orthorhombic CsNpCuPo$_3$ in Cmcm, orthorhombic by r2SCAN+rVV10 -> electronic DOS at the Fermi energy 0.37 per eV per atom